Q: What does WC give for a (110) slab of orthorhombic cesium nickel telluride Cs2Ni3Te4 (No. 69) (8.5 Å film)?
A: The work function is 3.17 eV.

Q: What does DFT (PBEsol) give for a (11-20) slab of hexagonal cesium iridium sulfide CsIrS2 (No. 194) (3.8 Å film) (remark: doubtful)?
A: The work function is 2.45 eV.

Q: What does HSE06 hybrid DFT give for a (110) slab of calcium lanthanum sulfide CaLaS2 (about 12 Å thick ({100} on the underlying cubic axes))?
A: The work function is 1.75 eV.

Q: What does DFT-LDA give for a (100) slab of tetragonal strontium copper arsenide SrCu2As2 (No. 129) (10.6 Å film)?
A: The work function is 4.17 eV.